DFT results

crystal  symmetry  theory  calculated bandgap [eV]
Fe4(PO4)3  C2/c  HSE  0.92
GaSbF6  C2/m  HSE  5.01
CaNb2N4  Cmcm  HSE  1.02
Tl3Mg2Cl7  Cmmm  HSE  4.49
Ca5MgGa2  I4/mcm  r²SCAN  0.00
Sr2BiCmO6  P21/c  HSE  2.43
Ta4W  I4/m  r²SCAN  0.00
AgCrUS4  Imma  HSE  1.05